First-principles data

Tl₂U₃SbO₁₂ [C2/m, #12] by r2SCAN+U => d_NN(Sb–O) 1.98 Å, d_NN(U–O) 2.06 Å, d_NN(Tl–O) 2.76 Å
K₃RhV₂O₈ [P3̄m1, #164] by r2SCAN => d_NN(V–O) 1.65 Å, d_NN(Rh–O) 2.02 Å, d_NN(K–O) 2.57 Å
Zr₂Ti₃Ge₄ [P2₁/c, #14] by r2SCAN => d_NN(Ti–Ge) 2.54 Å, d_NN(Zr–Ge) 2.75 Å
ZrCu [Cm] by r2SCAN => first-neighbor distance r(Cu–Cu) 2.55 Å, d_NN(Zr–Cu) 2.66 Å
NaInF₃ [C2/m, #12] by r2SCAN => d_NN(In–F) 2.07 Å, d_NN(Na–F) 2.21 Å
Sb₆O₁₃ [Imm2, #44] by r2SCAN => d_NN(Sb–O) 1.92 Å
HfCrFe [Imma, #74] by r2SCAN => first-neighbor distance r(Cr–Cr) 2.48 Å, first-neighbor distance r(Fe–Fe) 2.51 Å, d_NN(Hf–Fe) 2.93 Å
FeSc₂TiO₆ [P1, #1] by r2SCAN+U => d_NN(Ti–O) 1.90 Å, d_NN(Fe–O) 2.00 Å, d_NN(Sc–O) 2.03 Å
Sr2Pt3O9 [I23] by r2SCAN => d_NN(Pt–O) 1.97 Å, d_NN(Sr–O) 2.51 Å
Fr₃PtH₅ [P4/mbm, #127] by r2SCAN+rVV10 => d_NN(Pt–H) 1.65 Å, d_NN(Fr–H) 2.98 Å
Zr₃Al₂ [P4/mbm, #127] by r2SCAN => first-neighbor distance r(Al–Al) 2.61 Å, d_NN(Zr–Al) 2.81 Å
LaMn₅Ge₃ [Cmcm, #63] by r2SCAN => d_NN(Mn–Ge) 2.48 Å, first-neighbor distance r(Mn–Mn) 2.59 Å, d_NN(La–Ge) 3.16 Å
MnCo₄Ga₅ [P4/mmm, #123] by r2SCAN => d_NN(Co–Ga) 2.46 Å, d_NN(Mn–Ga) 2.63 Å
Ag₂Zn₈Al₃ [P2/m, #10] by r2SCAN => d_NN(Zn–Al) 2.57 Å, first-neighbor distance r(Zn–Zn) 2.63 Å, d_NN(Ag–Zn) 2.64 Å, d_NN(Ag–Al) 2.70 Å
Ba₃Au₂Zn [P4/mmm, #123] by r2SCAN => d_NN(Ba–Au) 3.45 Å, d_NN(Ba–Zn) 3.52 Å
AgGaPoSe [I2₁2₁2₁, #24] by r2SCAN+rVV10 => d_NN(Ga–Se) 2.45 Å, d_NN(Ag–Se) 2.64 Å, d_NN(Ga–Po) 2.69 Å
K2NaInCl4 [P2/m] by r2SCAN+rVV10 => d_NN(Na–Cl) 2.90 Å, d_NN(K–Cl) 3.03 Å, d_NN(In–Cl) 3.10 Å
YPd₂Si [Pnma, #62] by r2SCAN => d_NN(Pd–Si) 2.48 Å, d_NN(Y–Pd) 2.96 Å
FeNi₅Ir₆ [Immm, #71] by r2SCAN => d_NN(Ni–Ir) 2.57 Å, d_NN(Fe–Ir) 2.59 Å
LaAu₂Zn₄ [Cmmm, #65] by r2SCAN => d_NN(Au–Zn) 2.60 Å, d_NN(La–Au) 3.34 Å
RbEr(SO₄)₂ [P3̄, #147] by r2SCAN => d_NN(S–O) 1.45 Å, d_NN(Er–O) 2.21 Å, d_NN(Rb–O) 3.12 Å
Lu₃Cu₃Ga₈ [Immm, #71] by r2SCAN => d_NN(Cu–Ga) 2.50 Å, d_NN(Lu–Cu) 2.94 Å, d_NN(Lu–Ga) 2.96 Å
GdCrB₄ [Pbam, #55] by r2SCAN => first-neighbor distance r(B–B) 1.72 Å, d_NN(Cr–B) 2.29 Å, d_NN(Gd–B) 2.64 Å
Tl₅AsTe [P2₁/m, #11] by r2SCAN+rVV10 => d_NN(Tl–As) 2.92 Å, d_NN(Tl–Te) 3.16 Å
CaMg4Au2 [P42/mnm] by r2SCAN => d_NN(Mg–Au) 2.75 Å, d_NN(Ca–Au) 3.26 Å
Nb3PdAg [I4mm] by r2SCAN => d_NN(Nb–Pd) 2.77 Å, first-neighbor distance r(Nb–Nb) 2.80 Å, d_NN(Pd–Ag) 2.81 Å
Y₄Ti₃O₁₂ [P1̄, #2] by r2SCAN => d_NN(Ti–O) 1.78 Å, d_NN(Y–O) 2.11 Å
Sr₃AlV₂O₉ [P3̄m1, #164] by r2SCAN+U => d_NN(V–O) 1.87 Å, d_NN(Al–O) 1.91 Å, d_NN(Sr–O) 2.69 Å
SrHCl3 [P21/c] by r2SCAN => d_NN(H–Cl) 1.35 Å, d_NN(Sr–Cl) 2.92 Å
Cs₂AgGeCl₅ [Cmc2₁, #36] by r2SCAN+rVV10 => d_NN(Ge–Cl) 2.36 Å, d_NN(Ag–Cl) 2.49 Å, d_NN(Cs–Cl) 3.31 Å
MgNiRhIn [F4̄3m, #216] by r2SCAN => d_NN(Mg–Ni) 2.69 Å, d_NN(Mg–Rh) 2.69 Å, d_NN(Ni–In) 2.69 Å
La₆Al₃S₁₄ [P3, #143] by r2SCAN => d_NN(Al–S) 2.20 Å, d_NN(La–S) 2.88 Å